First-principles data

r²SCAN predicts that triclinic Yb2CuGe4O12 in P-1 has an effective density of states in the valence band at 300 K of 2e+20 per cm³, an energy separation to the next valence band of the same spin of 0.24 eV and an E_VBM − E_VBM(opposite spin) of 0.21 eV.
r2SCAN+U predicts that triclinic Cu2NiTi3(PO4)6 in P1 has an effective density of states in the valence band at 300 K of 3.1e+20 per cm³, an energy separation to the next valence band of the same spin of 0.11 eV and an E_VBM − E_VBM(opposite spin) of 0.13 eV.
r2SCAN+U+rVV10 predicts that triclinic MnF6 in P-1 has an effective density of states in the valence band at 300 K of 1.8e+20 per cm³, an energy separation to the next valence band of the same spin of 0.14 eV and an E_VBM − E_VBM(opposite spin) of 0.49 eV.
r2SCAN+U predicts that triclinic Li3Cr2(PO4)2F2 in P-1 has an effective density of states in the valence band at 300 K of 4.8e+20 per cm³ and an energy separation to the next valence band of the same spin of 0.87 eV.
r2SCAN+U gives triclinic CsTi(SO4)2 in P-1 an effective density of states in the valence band at 300 K of 6.2e+20 per cm³, an energy separation to the next valence band of the same spin of 2.30 eV and an E_VBM − E_VBM(opposite spin) of 2.37 eV.
r2SCAN+U predicts that triclinic CoMnV4O12 in P1 has an effective density of states in the valence band at 300 K of 9.7e+20 per cm³, an energy separation to the next valence band of the same spin of 0.05 eV and an E_VBM − E_VBM(opposite spin) of 0.55 eV.
r²SCAN gives monoclinic ScPaVO6 in C2 an effective density of states in the valence band at 300 K of 6.2e+20 per cm³, an energy separation to the next valence band of the same spin of 0.02 eV and an E_VBM − E_VBM(opposite spin) of 1.62 eV.
r²SCAN predicts that orthorhombic Li2PuO4 in Pnma has an effective density of states in the valence band at 300 K of 2.2e+20 per cm³, an energy separation to the next valence band of the same spin of 0.00 eV and an E_VBM − E_VBM(opposite spin) of 1.10 eV.
r2SCAN+U predicts that CeOF in R-3m has an effective density of states in the valence band at 300 K of 7.6e+20 per cm³, an energy separation to the next valence band of the same spin of 0.11 eV and an E_VBM − E_VBM(opposite spin) of 2.99 eV.
r2SCAN+U+rVV10 gives monoclinic TlSrFeCl5 in C2/c an effective density of states in the valence band at 300 K of 1.3e+20 per cm³, an energy separation to the next valence band of the same spin of 0.00 eV and an E_VBM − E_VBM(opposite spin) of 0.86 eV.
r²SCAN predicts that AgRhF6 in P21/c has an effective density of states in the valence band at 300 K of 1.5e+20 per cm³, an energy separation to the next valence band of the same spin of 0.03 eV and an E_VBM − E_VBM(opposite spin) of 0.32 eV.
r2SCAN+rVV10 gives trigonal K2UBr6 in P-31m an effective density of states in the valence band at 300 K of 8.7e+20 per cm³, an energy separation to the next valence band of the same spin of 0.00 eV and an E_VBM − E_VBM(opposite spin) of 1.57 eV.
r2SCAN+U predicts that rhombohedral RaCo2(PO4)2 in R-3 has an effective density of states in the valence band at 300 K of 6.8e+20 per cm³, an energy separation to the next valence band of the same spin of 0.51 eV and an E_VBM − E_VBM(opposite spin) of 0.34 eV.
r²SCAN predicts that rhombohedral Cs2Cu3ZrF12 in R-3m has an effective density of states in the valence band at 300 K of 5.3e+20 per cm³, an energy separation to the next valence band of the same spin of 0.02 eV and an E_VBM − E_VBM(opposite spin) of 0.04 eV.
r2SCAN+U predicts that monoclinic Cs2SrV3F12 in C2/m has an effective density of states in the valence band at 300 K of 4.7e+20 per cm³ and an energy separation to the next valence band of the same spin of 0.07 eV.
r2SCAN+U predicts that rhombohedral ScGaCr2O6 in R3 has an effective density of states in the valence band at 300 K of 7.6e+20 per cm³, an energy separation to the next valence band of the same spin of 0.02 eV and an E_VBM − E_VBM(opposite spin) of 1.35 eV.
r2SCAN+rVV10 predicts that monoclinic Cs2NpPuSe4 in P2/m has an effective density of states in the valence band at 300 K of 2.8e+19 per cm³, an energy separation to the next valence band of the same spin of 0.29 eV and an E_VBM − E_VBM(opposite spin) of 1.73 eV.
r2SCAN+U+rVV10 predicts that monoclinic Ag3MoCl7 in Cm has an effective density of states in the valence band at 300 K of 2.1e+20 per cm³, an energy separation to the next valence band of the same spin of 0.09 eV and an E_VBM − E_VBM(opposite spin) of 0.13 eV.
r2SCAN+U predicts that monoclinic CaMnF4 in C2/c has an effective density of states in the valence band at 300 K of 4.4e+20 per cm³, an energy separation to the next valence band of the same spin of 0.04 eV and an E_VBM − E_VBM(opposite spin) of 2.66 eV.
r2SCAN+rVV10 predicts that triclinic AgCu2PuCl8 in P-1 has an effective density of states in the valence band at 300 K of 4.1e+20 per cm³, an energy separation to the next valence band of the same spin of 0.00 eV and an E_VBM − E_VBM(opposite spin) of 0.09 eV.
r2SCAN+rVV10 predicts that trigonal Cs2Ce2SeS3 in P3m1 has an effective density of states in the valence band at 300 K of 1.7e+21 per cm³, an energy separation to the next valence band of the same spin of 1.91 eV and an E_VBM − E_VBM(opposite spin) of 0.02 eV.
r2SCAN+U predicts that triclinic Mn5SnO8 in P1 has an effective density of states in the valence band at 300 K of 5.5e+20 per cm³, an energy separation to the next valence band of the same spin of 0.01 eV and an E_VBM − E_VBM(opposite spin) of 0.00 eV.
r2SCAN+U predicts that rhombohedral Cr2O3 in R-3 has an effective density of states in the valence band at 300 K of 2.4e+20 per cm³, an energy separation to the next valence band of the same spin of 0.19 eV and an E_VBM − E_VBM(opposite spin) of 0.22 eV.
r2SCAN+U predicts that rhombohedral Ba2MnB6O12 in R-3 has an effective density of states in the valence band at 300 K of 3.8e+20 per cm³, an energy separation to the next valence band of the same spin of 0.04 eV and an E_VBM − E_VBM(opposite spin) of 1.74 eV.